Computed values

Formula & Case & Method & Remark & Result \\
\hline
the gas-phase dissociative ionization e⁻ + Ge(OH) → Ge⁺ + OH + 2 e⁻ & - & CCSD(T)//ωB97X-D3(BJ) & not checked against measurements & thermochemical threshold energy at 0 K 12.00 eV \\
amorphous In-Ga-Zn oxide (In:Ga:Zn = 3:1:2) & O atom (bonded to 3 In and 1 Ga at 2.11 to 2.26 Å), defect-free, quenched sample 2 & r2SCAN with semicore states & such values missed their lab check; a learned potential made the glass; the sign means little, as η is near 1 & quadrupole coupling C_Q of ¹⁷O -2.48 MHz \\
4H-silicon carbide & H–P defect pair (H_i–P_Si), Si k-site, spin moment 0 μB at q = +2, 1 μB at q = +1, not the ground-state structure at q = +1 but a metastable one & r2SCAN & one charge is never the lowest (negative U); it has rearranged away from the named sites; the pair isn't bound at some charges; one vibration describes it poorly; from an extrapolated curve; such values missed their lab check & Huang Rhys factor (charge +1, from the geometry of charge +2) 16 \\
a-SiN:H with 20 at.% H (Si44N62H26 model) & reaction Si-H + NH3 → Si-NH2 + H2 of one molecule with one Si-H bond, at one Si–H bond of length 1.49 Å chosen for an energetically low product, with nearest neighbours 1 H and 3 N for the attacked atom and 1 Si for the leaving atom & rev-vdW-DF2 on r2SCAN+rVV10 geometries & the same calculation in r2SCAN+rVV10 missed its lab check on reaction energies; the glass is a bond-switching model; other bonds change too & reaction energy (from the free gas and the empty glass, with the by-product removed to the gas, negative if favourable) -0.90 eV \\